We ran r²SCAN on Ge2Si (space group C2/m) and found that its bulk elastic modulus is 82 GPa.

When Sr2Zn3O5 (space group Immm) (at 4 gigapascals) is calculated with MACE-MPA-0 (machine-learned potential), the volume is 12.9 Å^3/atom.

We ran r²SCAN on AgAl (space group Cmmm) (at 5 gigapascals) and found that its electronic DOS in a window of about ±0.2 eV centered on the Fermi energy is 0.239 states/eV per atom and its mean Fermi velocity ⟨vF⟩ is 10.68 10⁵ m/s.

We ran PET-MAD-S 1.6 (machine-learned potential) on V2F (space group Fmmm) and found that its softest optical mode frequency at q = 0 (negative if unstable) is 159.3 cm-1.

We ran GGA-PBE on TiNb3C2N2 (space group P3m1) (under biaxial strain of +0.5% in the (0001) plane) and found that its calculated bandgap energy is 0.00 eV.

We ran r²SCAN on ZrMoN2 (space group P-3m1) (+1% uniaxial strain along [1-100]) and found that its electronic DOS in a window of about ±0.2 eV centered on the Fermi energy is 0.319 states/eV per atom and its mean Fermi velocity ⟨vF⟩ is 3.556 10⁵ m/s.

We ran HSE06@PBE on a sheet of GeSb2Se2Te2 (+1% uniaxial strain in its plane, at right angles to a shortest lattice vector) and found that its calculated direct band gap is 1.002 eV.

When InGaS2 (space group P-3m1) (under biaxial strain of +1.5% in the (0001) plane) is calculated with PBE+D3(BJ), the a is 3.779 Å, the cell parameter along the c axis is 15.73 Å, the density is 4.245 g/cm^3, the nearest-neighbor distance averaged over all atoms is 2.456 Å, the min. Ga–1NN distance is 2.403 Å and the distance from Ga to its farthest first-shell neighbor is 2.629 Å.